Compound; Space group; System; Functional; Remark; Result; lab value
monoclinic Cu2CdSiSe3S; Cm; -; r²SCAN; -; energy of formation -0.5 eV per atom; -
Cu2S; P43212; -; r2SCAN+rVV10; -; "density 6.14 g/cm³; energy above competing phases 26 meV/atom; cohesive energy 3.98 eV/atom"; "density 5.93 g/cm³ (tetragonal, quenched high-pressure form, specific gravity); Cu2S (phase not stated): cohesive energy 3.55 eV per atom (heats of formation)"
monoclinic Zr2SnO6; C2/m; ion: O, by: vacancy, directions: 3; a search for hops corrected in HSE06 (with a learned potential, which alone relaxed some or all structures); here with no correction for the supercell's size; migration barrier for O by vacancies in all three directions, by HSE06 1.37 eV; -
HgInPSe; R3m; -; the study of doping limits (r2SCAN+rVV10, against HSE06's band edges); -; p-type doping limit above the valence-band top 0.95 eV; -
orthorhombic TaTe3; Cmcm; -; vdW-DF-cx; -; energy of formation -0.3 eV per atom; -
monoclinic ScGaO3; C2/m; -; HSEsol; -; "calculated least direct gap 5.37 eV; calculated band gap with spin-orbit coupling 5.36 eV; density 4.69 g/cm³; energy above competing phases 2 meV/atom"; -
rhombohedral Ba3Ir2O9; R-3c; (01-12) face; r²SCAN; -; ionization potential 5.2 eV; -
cubic NbCo5; F-43m; -; r²SCAN; -; energy of formation 0.0 eV per atom; -